At the r2SCAN+rVV10 level, monoclinic (P21/c) Hf₀.₅Zr₀.₅O₂ with S on 1.56% of the anion sites (stress-free, one quasi-random Hf16Zr16O63S cell) shows an effective coordination number of Hf of 6.7, a mean bond distance of Hf to its bonded neighbours of 2.132 angstrom, an effective coordination number of Zr of 6.7, a mean bond distance of Zr to its bonded neighbours of 2.147 angstrom, an effective coordination number of O of 3.4 and a mean bond distance of O to its bonded neighbours of 2.138 angstrom.